1. a-InGaZnO4, Zn atom (bonded to 5 O; to 6 O without the defect; 2.32 Å from the defect) at an O vacancy holding one H (charge +1; as H on metal; the missing O was bonded to 2 In, 1 Ga and 1 Zn; nearest metals Ga at 2.0 Å, In at 2.3 Å, Zn at 2.3 Å, In at 2.4 Å and Zn at 3.3 Å): r2SCAN meta-GGA (remark: not checked against measurements; a learned potential made the glass; without the cell's charged background, about 0.2 eV higher per unit of positive charge; with the core hole its sign may differ) initial-state Zn 1s core-level shift (CLS) from the mean Zn binding energy in the defect-free film -0.03 eV, defect-induced initial-state shift in the Zn 1s binding energy of the same atom 0.46 eV